Computed values

Crystal & Case & Method & Remark & Direction-averaged optical permittivity \\
\hline
polar orthorhombic (Pca21) ZrO$_2$ with Yb on 18.8% of the cation sites and compensating vacancies on 4.69% of the O sites & fully relaxed, single Zr$_{26}$Yb$_6$O$_{61}$ SQS & DFT (PBEsol) & not checked against measurements; the polar phase is strongly distorted & 5.24 \\
Pca2_1 HfO$_2$:Zr (75% of cation sites) with the dopants placed in successive adjacent cation planes perpendicular to the polar phase's c axis & σ = 0, Zr$_{24}$Hf$_8$O$_{64}$ supercell & HSE06 hybrid DFT & not checked against measurements & 4.62 \\
ZrO$_2$ in the tetragonal P42/nmc structure with Lu replacing 6.25% of the cations, charge-balanced by vacancies on 1.56% of the O sites & fully relaxed, single Zr$_{30}$Lu$_2$O$_{63}$ SQS & r²SCAN+rVV10 & not checked against measurements & 5.04 \\
polar orthorhombic (Pca21) ZrO2 with Ce on 6.25% of the cation sites, with the dopants filling adjacent cation planes in turn, normal to the polar phase's b axis & stress-free, Zr30Ce2O64 cell & r2SCAN meta-GGA & not checked against measurements & 5.17 \\
ZrO$_2$ in the tetragonal P42/nmc structure with Sm replacing 6.25% of the cations, charge-balanced by vacancies on 1.56% of the O sites & fully relaxed, single Zr$_{30}$Sm$_2$O$_{63}$ SQS & r²SCAN+rVV10 & not checked against measurements & 5.06 \\
tin-doped tetragonal ZrO$_2$ (P42/nmc) with 6.25% of cation sites taken by Sn and 1.56% of O sites empty without charge compensation & fully relaxed, single Zr$_{30}$Sn$_2$O$_{63}$ SQS & DFT-LDA & not checked against measurements & 5.66 \\
polar orthorhombic (Pca21) HfO2 with Sr on 6.25% of the cation sites and compensating vacancies on 3.12% of the O sites, with the dopants filling adjacent cation planes in turn, normal to the polar phase's c axis & stress-free, Hf30Sr2O62 cell & DFT (PBEsol) & not checked against measurements & 5.02 \\
tetragonal ZrO$_2$ (P42/nmc) with cation sites 6.25% occupied by La and O sites 1.56% vacant for compensation and 1.56% vacant uncompensated & fully relaxed, single Zr$_{30}$La$_2$O$_{62}$ SQS & DFT-LDA & not checked against measurements & 5.83 \\
tetragonal HfO$_2$ (P42/nmc) in which yttrium takes 12.5% of the metal sites by successively filling neighboring metal planes normal to the polar phase's c axis and is compensated by vacancies at 3.12% of the oxygen positions & σ = 0, Hf$_{28}$Y$_4$O$_{62}$ supercell & r²SCAN+rVV10 & not checked against measurements; the tetragonal cell is distorted, and is tetragonal only on average & 4.61 \\
Ce-doped tetragonal ZrO$_2$ (P42/nmc) with 37.5% of the cation sites substituted & fully relaxed, single Zr$_{20}$Ce$_{12}$O$_{64}$ SQS & r²SCAN+rVV10 & not checked against measurements & 5.84 \\
ZrO$_2$ in the tetragonal P42/nmc structure with Sr replacing 6.25% of the cations, charge-balanced by vacancies on 3.12% of the O sites & in-plane cell vectors of the polar phase's (001) plane scaled by -2% biaxial strain, own orientation of lowest energy, one special quasi-random Zr$_{30}$Sr$_2$O$_{62}$ cell & DFT (PBEsol) & not checked against measurements & 5.45 \\
monoclinic (P21/c) HfO2 with Sc on 3.12% of the cation sites and Nb on 3.12% of the cation sites & stress-free, one quasi-random Hf30ScNbO64 cell & r2SCAN meta-GGA & not checked against measurements & 4.61 \\
vacancy-compensated In-doped Hf$_{0.5}$Zr$_{0.5}$O$_2$ (monoclinic, P21/c) with 18.8% In on cation sites and 4.69% vacancies on O sites & fully relaxed, single Hf$_{13}$Zr$_{13}$In$_6$O$_{61}$ SQS & HSE06 hybrid DFT & not checked against measurements & 4.24 \\
HfO$_2$ in the tetragonal P42/nmc structure with Er replacing 6.25% of the cations, charge-balanced by vacancies on 1.56% of the O sites & in-plane cell vectors of the polar phase's (111) plane scaled by 0% biaxial strain, own orientation of lowest energy, one special quasi-random Hf$_{30}$Er$_2$O$_{63}$ cell & DFT-LDA & not checked against measurements; the tetragonal cell is distorted, and is tetragonal only on average & 5.13 \\
Hf$_{0.5}$Zr$_{0.5}$O$_2$ in the tetragonal P42/nmc structure with Sr replacing 6.25% of the cations, charge-balanced by vacancies on 3.12% of the O sites & fully relaxed, single Hf$_{15}$Zr$_{15}$Sr$_2$O$_{62}$ SQS & DFT-LDA & not checked against measurements; the tetragonal cell is distorted, and is tetragonal only on average & 5.22 \\
polar Pca2₁ phase of HfO$_2$ with 6.25 cat.% Nb and N on 3.12% of anion sites & fully relaxed, single Hf$_{30}$Nb$_2$O$_{62}$N$_2$ SQS & HSE06 hybrid DFT & not checked against measurements & 4.60 \\
Ge-doped tetragonal ZrO$_2$ (P42/nmc) with 6.25% of the cation sites substituted & in-plane cell vectors of the polar phase's (111) plane scaled by 0% biaxial strain, own orientation of lowest energy, one special quasi-random Zr$_{30}$Ge$_2$O$_{64}$ cell & DFT (PBEsol) & not checked against measurements & 5.51 \\
HfO$_2$ in the tetragonal P42/nmc structure with Sc replacing 6.25% of the cations, charge-balanced by vacancies on 1.56% of the O sites & in-plane cell vectors of the polar phase's (111) plane scaled by +2% biaxial strain, own orientation of lowest energy, one special quasi-random Hf$_{30}$Sc$_2$O$_{63}$ cell & DFT-LDA & not checked against measurements; the tetragonal cell is distorted, and is tetragonal only on average & 5.10 \\
vacancy-compensated La-doped ZrO$_2$ (monoclinic, P21/c) with 6.25% La on cation sites and 1.56% vacancies on O sites & fully relaxed, single Zr$_{30}$La$_2$O$_{63}$ SQS & r2SCAN meta-GGA & not checked against measurements & 4.82 \\
tetragonal (P42/nmc) Hf0.5Zr0.5O2 with Lu on 12.5% of the cation sites and Ta on 12.5% of the cation sites & stress-free, one quasi-random Hf12Zr12Lu4Ta4O64 cell & r2SCAN meta-GGA & not checked against measurements & 4.87 \\
ZrO$_2$ in the tetragonal P42/nmc structure with Lu replacing 12.5% of the cations, charge-balanced by vacancies on 3.12% of the O sites & fully relaxed, single Zr$_{28}$Lu$_4$O$_{62}$ SQS & HSE06 hybrid DFT & not checked against measurements & 4.60 \\
Pca2₁ HfO$_2$ with 6.25% Al on cation sites and compensating vacancies on 1.56% of O sites, dopants filling adjacent cation planes perpendicular to the b axis in turn & σ = 0, Hf$_{30}$Al$_2$O$_{63}$ supercell & r²SCAN+rVV10 & not checked against measurements & 4.61 \\
Si-doped tetragonal ZrO$_2$ (P42/nmc) with 6.25% of the cation sites substituted & in-plane cell vectors of the polar phase's (001) plane scaled by 0% biaxial strain, own orientation of lowest energy, one special quasi-random Zr$_{30}$Si$_2$O$_{64}$ cell & DFT-LDA & not checked against measurements; the tetragonal cell is distorted, and is tetragonal only on average & 5.36 \\
Sr-Mo co-doped m-ZrO$_2$ (P21/c), 6.25 cat% Sr and 6.25 cat% Mo & fully relaxed, single Zr$_{28}$Sr$_2$Mo$_2$O$_{64}$ SQS & r²SCAN+rVV10 & not checked against measurements & 5.07 \\
monoclinic (P21/c) Hf0.5Zr0.5O2 with Ce on 6.25% of the cation sites & stress-free, one quasi-random Hf15Zr15Ce2O64 cell & HSE06 hybrid DFT & not checked against measurements & 4.45 \\
Hf$_{0.5}$Zr$_{0.5}$O$_2$ in the tetragonal P42/nmc structure with Sr replacing 3.12% of the cations, charge-balanced by vacancies on 1.56% of the O sites & in-plane cell vectors of the polar phase's (111) plane scaled by +1% biaxial strain, own orientation of lowest energy, one special quasi-random Zr$_{16}$Hf$_{15}$SrO$_{63}$ cell & r²SCAN+rVV10 & not checked against measurements; the tetragonal cell is distorted, and is tetragonal only on average & 4.87 \\
germanium-doped tetragonal ZrO$_2$ (P42/nmc) with 3.12% of cation sites taken by Ge and 3.12% of O sites empty without charge compensation & fully relaxed, single Zr$_{31}$GeO$_{62}$ SQS & r²SCAN+rVV10 & not checked against measurements & 5.47 \\
Hf$_{0.5}$Zr$_{0.5}$O$_2$ in the tetragonal P42/nmc structure with Ni replacing 6.25% of the cations, charge-balanced by vacancies on 3.12% of the O sites & fully relaxed, single Hf$_{15}$Zr$_{15}$Ni$_2$O$_{62}$ SQS & DFT (PBEsol) & not checked against measurements; the tetragonal cell is distorted, and is tetragonal only on average & 5.40 \\
monoclinic (P21/c) ZrO2 with Nb on 12.5% of the cation sites and N on 6.25% of the anion sites & stress-free, one quasi-random Zr28Nb4O60N4 cell & r2SCAN meta-GGA & not checked against measurements & 5.29 \\
vacancy-compensated Mg-doped HfO$_2$ (monoclinic, P21/c) with 9.38% Mg on cation sites and 4.69% vacancies on O sites & fully relaxed, single Hf$_{29}$Mg$_3$O$_{61}$ SQS & HSE06 hybrid DFT & not checked against measurements & 4.09 \\
monoclinic (P21/c) ZrO2 with Nd on 6.25% of the cation sites and compensating vacancies on 1.56% of the O sites & stress-free, one quasi-random Zr30Nd2O63 cell & DFT (PBEsol) & not checked against measurements & 5.25 \\
ZrO$_2$ in the tetragonal P42/nmc structure with Y replacing 12.5% of the cations, charge-balanced by vacancies on 3.12% of the O sites & in-plane cell vectors of the polar phase's (111) plane scaled by 0% biaxial strain, own orientation of lowest energy, one special quasi-random Zr$_{28}$Y$_4$O$_{62}$ cell & DFT (PBEsol) & not checked against measurements; the tetragonal cell is distorted, and is tetragonal only on average & 5.37 \\